{"formula": "tetragonal Mn-Fe-Pd compound Mn2FePd", "sg": "P4/mmm", "xc": "DFT-PBE", "remark": "doubtful: it includes the strain energy of another functional's geometry", "formation energy from the elements [eV per atom]": 0.03}
{"formula": "triclinic lanthanum titanium vanadium oxide (La4Ti2VO12)", "sg": "P-1", "xc": "PBE+U", "formation energy from the elements [eV per atom]": -3.62}